Calculations on the (010) facet of monoclinic ordered InAs₀.₅Sb₀.₅ (Cm, #8) (thickness t = 5.7 Å) with PET-OMat-S (machine-learned potential) yield a surface energy per unit area of 0.19 J m⁻².